LaCoNiGa5 (C2/c) was studied in HSE12 (remark: doubtful: it includes the strain energy of another functional's geometry), where its total energy with respect to the Imm2-ordered phase equals -2.615 meV/atom.
orthorhombic antimony arsenide (No. 51) (ordered Pmma structure with 33% unlike-atom pairs) was studied in PBEsol+D3(BJ) (remark: doubtful: it includes the strain energy of another functional's geometry), where its total energy with respect to the Imm2-ordered phase equals 86.81 meV/atom.